Calculations on the (001) surface of MgAu5Ga (P4/mmm) (outermost layer a half layer of Ga, subsurface 2 Au) with DFT (r2SCAN) yield a mean in-plane tensile surface stress of 2.4 N/m.
Calculations on the (0001) surface of rhombohedral tetraboron carbide (R-3m) (outermost layer 3 B, subsurface C, from the bulk band edges) with DFT (r2SCAN) yield an E_vac − E_VBM of 5.58 eV.